Calculated properties

regular Sn-Al bond with added 2 H near the interface of amorphous Al2O3 on SnO(001), distance from interface 1 into the SnO: 0.7 Å by TASK (remark: one site in one model; shallow levels aren't counted; the passivant doesn't stay bonded at the defect; the defect moves or rebonds away from this site) => stable charge across the gap of SnO 2 e
amorphous SiO2 bearing 1.4 free OH groups per nm², ligand transfer O* + GeF4 → O-GeF3* + F*, which hands F to a top Si atom (originally bonded to 4 O), A = 1.45 nm² per surface cell by HSE06-D3(BJ)//r2SCAN+rVV10 (remark: not checked against measurements; a higher saddle may lie on the way; one patch of a glass that a learned potential made; the saddle covers only a later part of the step; the site is in a strained three-membered ring; the surface is metastable, as it has a lower form) => activation barrier (from the adsorbed state) 0.55 eV, transition-state energy (relative to the separated reactants) 0.05 eV, overall barrier (largest rise from any state to a later one) 0.55 eV
hydroxylated hexagonal La2O3(0001), with 10.0 OH per nm², Cl atom (bonded to Hf; accepting an H bond from O) of intact adsorbed HfCl4, coverage 0.83 per nm² by r2SCAN ΔSCF on r2SCAN+rVV10 geometries (remark: not checked against measurements; one of several forms of this termination; the surface is metastable, as it has a lower form; a bond of the surface opens) => initial-state part of the Cl 2p3/2 shift (relative to Cl bonded to Hf in gaseous HfCl4) -2.79 eV
gas-phase protolysis SiH(N(CH3)2)3 + N2H4 → Si(N(CH3)2)3(NHNH2) + H2 by PBE0-D3(BJ)//ωB97X-D3(BJ) => reaction enthalpy at 298 K -55.5 kJ/mol
interstitial Ag in amorphous AlN, ensemble mean over amorphous models, lowest-energy site in each by HSE06 on r2SCAN geometries (remark: not checked against measurements; a learned potential made the glass) => transition level above valence band (+1/-1) 2.44 eV
near-interface N_O in an a-Al2O3/a-InGaZnO4 stack, distance to interface 2 = 1.8 Å, in a-InGaZnO4, nearest neighbors 2 × In, 2 × Zn by HISS (remark: one site in one model; includes a wider rearrangement of the stack; not converged with the cell's size; the same calculation in HSE06 missed its lab check) => effective correlation energy U (charge +1) -0.13 eV
hydroxylated α-Al2O3(0001), with 15.3 bridging OH per nm², band of the bend of OH bonded to two Al (the 2nd highest in wavenumber of 4 such; one mode per cell) at the reacting site after the step O-SiMe3* + ZnEt2 → O-ZnEt* + SiMe3Et (earlier: SiMe3(NMe2) binds at O-H and loses NMe2 as HNMe2), 1.4 nm² cell by r2SCAN+rVV10 (remark: not checked against measurements; the product may have lower forms) => infrared intensity (per cell, field normal to the surface) 33 km/mol
β-Ga2O3 (C2/m), Mg on Ga's site next to interstitial Ga, in its lowest form at each charge by r²SCAN (remark: not checked against measurements) => lowest principal value of the elastic dipole (positive if it expands the crystal) (charge +2, Fermi level at the valence band top) 4.7 eV, middle principal value of the elastic dipole (positive if it expands the crystal) (charge +2, Fermi level at the valence band top) 11.7 eV, highest principal value of the elastic dipole (positive if it expands the crystal) (charge +2, Fermi level at the valence band top) 21.1 eV
Rh in place of one Cu atom in the top plane of the Cu(111) surface by RPBE on rescaled rev-vdW-DF2 geometries (remark: the same calculation in rev-vdW-DF2 missed its lab check on pure metals) => substitution energy (Rh taken from solid Rh, Cu returned to solid Cu) 0.11 eV, segregation energy (from the like site 4.1 Å deep, negative if this site is favored) 0.22 eV
Cu on Ga's site with added H near the interface of amorphous SiO2 on amorphous InGaZnO4, 2.8 Å into the amorphous InGaZnO4 from interface 1 by r²SCAN (remark: one site in one model; shallow levels aren't counted) => stable charge with the Fermi level at the VBM of amorphous InGaZnO4 1 e, stable charge with the Fermi level at the CBM of amorphous InGaZnO4 0.00 e
gas-phase protolysis MoO2(acac)2 + CH3OH → MoO2(CH3O)(acac) + Hacac, Hacac: acetylacetone (enol), acac: acetylacetonate by transition-state theory with Eckart tunneling on ωB97M-V//ωB97X-D3(BJ) (remark: this method missed its lab check on rates; overstated, as the saddle lies below the reactants) => log10 of the rate constant in cm³ molecule⁻¹ s⁻¹ (100 °C, high-pressure limit) -13.4, log10 of the rate constant in cm³ molecule⁻¹ s⁻¹ (200 °C, high-pressure limit) -13.7, log10 of the rate constant in cm³ molecule⁻¹ s⁻¹ (300 °C, high-pressure limit) -13.9, log10 of the rate constant in cm³ molecule⁻¹ s⁻¹ (400 °C, high-pressure limit) -14.0
ZrB2 (P6/mmm, no. 191), Sn impurity, chemical potentials bounded by the elemental phases or spontaneous vacancy formation, competing compounds not considered by RPBE on r2SCAN geometries (remark: not checked against measurements; may not be converged with the cell's size; this route is in doubt) => equilibrium activation energy of diffusion as an interstitial, from its most stable site (Zr-rich) 9.80 eV, equilibrium activation energy of diffusion as an interstitial, from its most stable site (B-rich) 11.76 eV
AlRh (Pm-3m, no. 221), bismuth diffusion via vacancies, substitutional on the Rh site, paired with V_Rh by r²SCAN (remark: this method missed its lab check; may not be converged with the cell's size; an upper bound) => activation energy of diffusion at a fixed vacancy concentration 3.01 eV
oxygen vacancy (V_O) in amorphous gallium tin oxide with Ga:Sn = 1:1, E_F = E_C, 12 sampled sites capable of trapping electrons by HSE06 (remark: a learned potential made the glass; not checked against measurements) => share of sites whose stable charge is +2 58 %, share of sites whose stable charge is 0 42 %
HfSiO4 (I41/amd, no. 141), interstitial nickel by r2SCAN with HSE06 band edges (remark: a lower state may be missing; less sure for a partly filled d or f shell; an unsure finite-size correction; the host's gap may be too narrow) => transition level above valence band (+3/+2) 0.66 eV, transition level below conduction band (+3/+2) 6.59 eV
GaF3(s) (R-3c), etch reaction GaF3(s) + 2 PEt3(g) → GaF3(PEt3)2(g) by RPBE//r2SCAN+rVV10 (remark: only r2SCAN+rVV10 has a lab check's verdict) => overall reaction energy per atom removed -0.54 eV
WF6 on AlN(0001) with 75% of top Al sites capped by OH and 25% by H2O, adsorbed without dissociation, 1.00/nm² by rev-vdW-DF2//r2SCAN+rVV10 (remark: not checked against measurements; the slab has an unscreened polarization field; the surface is metastable, as it has a lower form; a bond of the surface opens) => adsorption energy (negative if bound) -1.46 eV
clean m-ZrO2(-111), C atom (bonded to 3 H and Al, and to Zr of the surface) of intact adsorbed AlMe2Cl, surface concentration Γ = 0.75 nm⁻² by HSE06 ΔSCF on r2SCAN+rVV10 geometries (remark: its lab check passed, but had no case like this) => core-level C 1s binding energy (from the vacuum level of the adsorbate-free surface, calibrated to one measured line) 288.63 eV
zincblende CdS, calcium-on-cadmium substitution by HSE06 => only stable charge 0.00 e
clean Ta(110), surface Ta atom (bonded to 10 Ta, and to N of the adsorbate; level with the adsorbate-free surface's top heavy atom; one of 3 alike) beside the adsorbed product of the step NH2* → NH* + H* (earlier: NH2 is adsorbed alone), surface concentration Γ = 0.81 nm⁻² by r2SCAN+rVV10 (remark: the product may have lower forms) => shortest bond length Ta-Ta 2.79 Å, longest bond length Ta-Ta 3.42 Å, bond length Ta-N (to the adsorbate) 2.07 Å
6-layer stack of BN in Ab Bc Ca Ab Ca Bc stacking, stacking written from the bottom layer up, anion sites capitalized by r2SCAN+rVV10 (remark: not checked against measurements) => interlayer binding energy (per interface) 21.70 meV/Å²
CoCp(CO)2 adsorbed on aminated monoclinic HfO2(001), with 3.8 bridging NH2 and 3.8 bridging OH per nm², coverage 0.95 per nm², intact by r2SCAN+rVV10 (remark: the surface is metastable, as it has a lower form; at best metastable, as a reacted form is lower in r2SCAN+rVV10) => net Bader charge on the adsorbate 0.01 e, vacuum level shift on adsorption -0.66 eV
ZrC (Fm-3m), O migration by the interstitial mechanism, at rest O takes a site of C and pushes that atom out, at the highest saddle for diffusion in three dimensions, O next to 1 C by r²SCAN (remark: rough, from a coarse k-mesh) => relaxation volume 11.0 Å³
the aqueous equilibrium [TiO(OH)4]²⁻ + C4H6O5 ⇌ [Ti(C4H3O5)(OH)3]²⁻ + 2 H2O, ligand, in any protonation state: L-malate by ωB97M-V/SMD//B3LYP-D4 with 12 explicit outer waters (remark: not checked against measurements, and ωB97M-V/SMD's mean absolute error on binding constants is 2.5 log units) => log10 of the equilibrium constant at 25 °C 15.6, standard Gibbs energy of reaction at 25 °C -88.8 kJ/mol
(001)-oriented SnF4 surface, top Sn atom (originally bonded to 6 F) carrying 4 I (the surface has 4 F fewer), A = 1.65 nm² per surface cell by r2SCAN+rVV10 (remark: a state may be metastable) => Bader charge of the Sn atom 1.62 e, total Bader charge of the ligands -0.84 e, outward displacement of the Sn atom 1.96 Å, length of the Sn atom's shortest bond to the surface 2.16 Å, number of the Sn atom's remaining bonds to the surface 2
rutile TiO2 (P42/mnm), Tc on Ti's site, charge +2, spin 1/2, about C2 symmetry, nucleus: Ti with 6 O at 1.87 to 2.04 Å, 3.04 Å from the atom with the most spin, mean of 2 alike by r2SCAN on HSE06 geometries => net spin on the atom (in its Voronoi cell) 0.011 electrons
Al2Pt (Fm-3m, no. 225), fluorite type, uniaxial deformation normal to (100), transverse strains held at zero by r²SCAN => strain energy (at 1.2% tensile strain) 1.5 meV/atom, strain energy (at 3% tensile strain) 8.7 meV/atom, strain energy (at 6% tensile strain) 32.9 meV/atom, strain energy (at 9% tensile strain) 70.4 meV/atom, strain energy (at 12% tensile strain) 119.3 meV/atom, strain energy (at 15% tensile strain) 178.1 meV/atom
thermal ALD of RhSi on Si-terminated MnP-type RhSi(011) (b < a < c) using RhH(PF3)4 followed by Si3H8, doses: 10 Pa for 2 s then 100 Pa for 10 s, with 5 s purges by a mean-field microkinetic model on RPBE//rev-vdW-DF2 (worse than guessing on published processes) (remark: this model missed its lab check; growth from the precursor alone may be false; no growth of RhSi; that may be false, as this functional puts deposition too far uphill; not yet steady) => net Rh growth per cycle (100 °C) 0.00 atoms/nm², net Si growth per cycle (100 °C) 0.00 atoms/nm²
bare θ-TaN(0001), ending in Ta, ordered monolayer of the carboxylic acid C19H38O2 (R-COOH → RCOO* + ½ H2, R = octadecyl), 5.38 molecules per nm², 2 per cell by r2SCAN+rVV10 on rev-vdW-DF2 geometries (remark: not checked against measurements) => work function of the uncoated surface 5.24 eV
AlV2C (P63/mmc, no. 194), osmium hopping between interstitial positions by r²SCAN => magnetic moment of Os (in the lowest state) 0 μB, relaxation volume (in the lowest state) 17.3 Å³, shortest Os-Al distance (in the lowest state) 2.26 Å, shortest Os-V distance (in the lowest state) 2.48 Å
Si at the Σ5 (001) twist grain boundary in fcc Al, Γ = 1/0.80 atoms/nm² by r²SCAN (remark: not checked against measurements) => free-surface segregation energy from a substitutional site in bulk Al (negative if bound) (solute left where the cleavage finds it) -0.30 eV
Co(CH2CHCH2)(CO)3_ads on cobalt (0001) by rev-vdW-DF2 (remark: a ligand is bound by another atom than usual) => Co-O bond length within the adsorbate 2.21 Å